Calculated properties

MgAl3 (Pm-3m); PET-OMAD; temperature derivative of pressure at constant volume and 300 K from a machine-learned interatomic potential 5.53 MPa/K